When orthorhombic NaH2PO4·H2O (space group Pna2_1, #33) is calculated with DFT-r2SCAN, the average volume per atom is 9.9 Å³/atom.